Task: estimate the ωB97X-D3(BJ) result for the gas-phase ligand exchange Ta(CH3)3Cl2 + GeH4 → TaH(CH3)3Cl + GeH3Cl.
Answer: d(Ta–H) of the new bond in the first product 1.75 angstrom, Ta–H Mayer bond order in the first product (new bond) 0.96, Ta Hirshfeld charge (first product) 0.65 e, Ge-Cl distance (new bond, second product) 2.15 angstrom, MBO of the newly formed Ge–Cl bond in product 2 1.01 and q_Hirshfeld(Ge) in product 2 0.33 e